Simulation summary

PBEsol run on NdTaO4 (space group P21) finished: E_f = -3.2 eV/atom
r2SCAN run on BaCu2P4 (space group Fddd) finished: E_f = -0.6 eV/atom
r2SCAN+rVV10 run on BaSnTe2 (space group R-3m) finished: E_f = -1.1 eV/atom
HSE06 run on Ca1 Cl1 N1 Zn1 (space group P-3m1, no. 164) finished: E_f = -1.1 eV/atom
r2SCAN+rVV10 run on lithium gold sulfide Li3AuS2 (space group R-3c, no. 167) finished: E_f = -1.1 eV/atom
PBE run on sodium iridium antimonide Na3Ir4Sb4 (space group I-43m, no. 217) finished: E_f = -0.2 eV/atom
r2SCAN run on TcSb (space group P63/mmc) finished: E_f = 0.1 eV/atom
r2SCAN+rVV10 run on aluminum sulfide AlS (space group R3m, no. 160) finished: E_f = -1.0 eV/atom